First-principles data

- Ba<sub>2</sub>LaSbO<sub>6</sub> in C2/m, Bi<sub>Sb</sub>, sublattice concentration 1/4: OFR2 (remark: doubtful: it includes the strain energy of another functional's geometry) substitution energy 2.50 eV
- MnGa in R-3m, Mo<sub>Mn</sub> (site 1 of 3), sublattice concentration 1/13: DFT-PBEsol substitution energy 0.46 eV
- Ti<sub>2</sub>SnN in P6<sub>3</sub>/mmc, Pb<sub>Sn</sub>, sublattice concentration 1/8: DFT-HSE06 substitution energy 0.59 eV
- PtCu<sub>3</sub> in Pm-3m, Re<sub>Cu</sub>, sublattice concentration 1/24: DFT-PBEsol substitution energy 1.17 eV